DFT results

Within B3LYP-D4/C-PCM with 12 explicit outer waters, the aqueous species Zn(C$_{6}$H$_{8}$N$_{3}$O$_{2}$)(H$_{2}$O)$_{3}$⁺ (octahedral, singlet, ligand bound by 1 amine N, 1 carboxyl O and 1 ring N, protonated at ring N; ligand, in any protonation state: L-histidinate) is found to have an avg. d(Zn–N_ring) of 2.111 Å, an avg. d(Zn–N_amine) of 2.130 Å, a mean length of the Zn–O bonds to the ligand's carboxyl donors of 2.179 Å, a mean zinc–oxygen distance for inner-sphere water ligands of 2.167 Å, a number of H-bonds donated by the solute to the outer waters of 7 and a number of hydrogen bonds accepted from outer-sphere water molecules of 5.